{"formula": "1L-GeSe/1L-SnS2", "xc": "r²SCAN+rVV10 with HSE06 band edges", "remark": "unreliable, as it has next to no gap; this method failed a lab check: barrier for holes", "valence band lineup (bottom layer measured from the top layer) [eV]": -1.936}
{"formula": "Pbca HfO2(011) on P4/mmm TiAl(101)", "xc": "r²SCAN+rVV10", "remark": "this method missed its lab check", "bulk static dielectric constant of the film material along the film normal": 19.6, "electronic contribution to the film material's bulk dielectric constant along the normal": 4.79}
{"formula": "CoSi2(001)/Si(001) interface with a half-monolayer of Co and interstitial O", "case": "sheet concentration of 1.69×10¹⁴ atoms/cm²", "xc": "DFT (r2SCAN)", "remark": "the contact is strongly strained; an idealized interface; this method failed its lab check", "energy difference, interstitial in the Si interior minus principal interface site [eV]": 0.49, "energy of an interstitial at the interface relative to the main interface site [eV]": 0.00, "energy at the Co site in bulk CoSi2 relative to the main interface site [eV]": 1.75, "energy of an interstitial in CoSi2 away from the interface, relative to the main interface site [eV]": 1.74}
{"formula": "ZrS2 on Mo0.75W0.25Te2", "xc": "r²SCAN+rVV10", "remark": "unreliable, as it has next to no gap", "areal binding energy [meV Å⁻²]": 15.81, "interface spacing [Å]": 3.586, "interfacial dipole step ΔV [eV]": 0.235}
{"formula": "YIr/c-BN(110) Schottky junction", "xc": "r²SCAN with HSE06 band edges", "remark": "this method failed its lab check", "electron Schottky barrier [eV]": 2.18, "hole Schottky barrier [eV]": 3.60}
{"formula": "ML MoS2 supported on Rh(110)", "xc": "r²SCAN+rVV10 with HSE06 band edges", "remark": "this method failed a lab check: a barrier's change between two contacts, against spectra", "electron Schottky barrier [eV]": 0.833, "hole Schottky barrier [eV]": 1.244}
{"formula": "NbTe4(100) (P4/mcc) on top of SnO2(110) (P4_2/mnm)", "xc": "r²SCAN+rVV10", "minimum atom–atom distance between film and substrate [Å]": 2.16, "interface dipole barrier [eV]": -1.08}
{"formula": "Nb2Se9(001) (P-1) with a Sb2Se3(100) (Pnma) overlayer", "xc": "r²SCAN+rVV10 with HSE06 band edges", "valence band lineup (film measured from the substrate) [eV]": 0.25, "conduction band lineup (film measured from the substrate) [eV]": 0.10}